Crystal; Space group; System; Functional; Remark; Result
MoF6 adsorbed on bare bixbyite In2O3(111); -; coverage 0.56 per nm², intact; r2SCAN+rVV10; "not checked against measurements; partly dissociated, with a bond stretched by over 18%; at best metastable, as a reacted form is lower in r2SCAN+rVV10; a bond of the surface opens"; electronic adsorption energy ΔE_ads, exothermic negative -2.13 eV
α-cristobalite SiO2(101) with 4.9 single silanols per nm²; -; "N atom (in C6H18N3Ta; bonded to 2 C and Ta; one of 3 alike) of the adsorbed product of the step O-Ta(NMe2)4* + H → O-Ta(NMe2)3* + HNMe2 (earlier: Ta(NMe2)5 binds at O-H and loses NMe2 as HNMe2), coverage 0.61 per nm²"; PBEsol ΔSCF on r2SCAN+rVV10 geometries; "its lab check passed, but had no case like this; the product may have lower forms"; BE(N 1s) relative to E_vac of the surface prior to adsorption (single-line experimental calibration) 403.93 eV
bare β-Si3N4(10-10); -; "surface N atom (bonded to 4 Si; 1.9 Å below the adsorbate-free surface's top heavy atom; one of 2 alike) beside reacted InMe3 (split into CH3In (on N) and 2 × CH3 (on Si)), coverage 0.76 per nm²"; r2SCAN+rVV10; other products may be lower; "smallest bonded N–Si distance 1.83 Å; d_max(N–Si) 2.15 Å"
an O vacancy near the interface of GeO2 on Ge(001); -; 5.1 Å into the amorphous GeO2 from interface 2, total charge +1, reaction: among the atoms of Ge-H-Ge, a step that breaks Ge-H and forms O-H; r2SCAN + harmonic transition-state theory; "one path at one site in one model; a more direct path may be much lower; more than one step, with one saddle converged; only H's modes are counted; no tunnelling; not checked against measurements"; "forward kinetic isotope effect, kH/kD, at 125 °C 2.0; forward kinetic isotope effect, kH/kD, at 400 °C 1.6; reverse H/D kinetic isotope effect at 125 °C 3.9; reverse H/D kinetic isotope effect at 400 °C 2.4"
a-GaZnO (Ga:Zn = 5:1); -; "H that isn't a hydroxyl's at an O vacancy holding one H (charge 0; with one electron trapped on metals)"; r²SCAN; "not checked against measurements; a learned potential made the glass; such forms are almost never the stable ones; some sites may ionize in a larger cell; some sites aren't minima in HSE06"; ⟨A_iso⟩ for ¹H over the 8 sites bonded to 1 Ga plus 1 Zn 106 MHz
rearranged form of bare monoclinic ZrO2(001), after adsorbing 5.6 HF per nm²; -; removal of one surface atom as H2O(g), 1.07 nm² cell; RPBE//r2SCAN+rVV10; "not checked against measurements; a rebuilt layer, which a real surface needn't reach; an upper bound"; lowest removal energy found among the sites, with any ligands supplied by the surface 0.59 eV
copper dialuminide; I4/mcm; C16 structure, (110)[001] shear, all other stress components relaxed; r²SCAN; past the first instability in r2SCAN; volumetric strain at a shear strain of 24.5% 3.0 %
In-Ga-Zn oxide (amorphous, 1:3:6 metal atomic ratio); -; "O atom (bonded to 2 Ga and 1 Zn; 3.23 Å from the defect) at an O vacancy (charge +2; the missing O was bonded to 2 Ga and 2 Zn; nearest metals Zn at 2.1 Å, Ga at 2.5 Å, Zn at 2.5 Å, Ga at 3.3 Å and Ga at 3.3 Å)"; r²SCAN; "such values missed their lab check; a learned potential made the glass; includes a lasting rearrangement of the glass"; "¹⁷O quadrupolar coupling constant C_Q 5.88 MHz; EFG asymmetry parameter η 0.54"
amorphous InGaZnO4 with 6.9 OH per nm²; -; "Sn atom (in C2H7OSn; bonded to O and 2 C, and to O of the surface) of the adsorbed product of the step O-SnMe3* + H2O → O-SnMe2(OH)* + CH4 (earlier: SnMe4 binds at O-H and loses Me as CH4), coverage 0.86 per nm²"; HSE06 ΔSCF on r2SCAN+rVV10 geometries; "not checked against measurements; one small patch, and a learned potential made the glass; the surface is metastable, as it has a lower form; the product may have lower forms"; core-level Sn 3d5/2 binding-energy shift (relative to Sn bonded to 4 C in gaseous SnMe4) 0.65 eV
V2AlC; P63/mmc; Rh on Al's site; RPBE on r2SCAN geometries; not checked against measurements; solution energy of Rh relative to bulk Rh and bulk Al 0.05 eV
the reaction Ru(C2H5)Cp(CO)2* → Ru(C2H4)Cp(CO)2* + H* on Ru(0001) precovered with 5.0 C2H5 per nm²; -; 1.59 nm² cell; harmonic transition-state theory on optB88-vdW//rev-vdW-DF2; "the same calculation in rev-vdW-DF2 missed its lab check on clean surfaces' barriers; the layer rearranges into a higher form than its reference, and a lower one may exist; the search may have missed a lower arrangement of the layer; any barrier to entering the layer is left out; may be too fast, as any rise to the separated fragments isn't counted"; decadic logarithm of the reactive sticking coefficient at 300 °C in the absence of blocking by the layer -5.9
reaction AlH(CH3)2* → Al(CH3)2* + H* on Al-terminated γ-TiAl(110) precovered with 8.8 Cl per nm²; -; A = 1.37 nm²; harmonic transition-state theory on optB88-vdW//rev-vdW-DF2; "the same calculation in rev-vdW-DF2 missed its lab check on clean surfaces' barriers; the surface itself rearranges; the layer rearranges into a lower form than its reference; it may split as it lands; the layer has a lower arrangement that the search missed; counts from the reactant's rearranged layer; the top may be too high, as its layer is in a higher form than the reactant's; the search may have missed a lower arrangement of the layer; may include a further rebuilding of the surface; the layer is metastable"; "log10 k_fwd (s⁻¹) at 200 °C 6.2; log10 k_fwd (s⁻¹) at 300 °C 7.3; log10 k_fwd (s⁻¹) at 400 °C 8.1"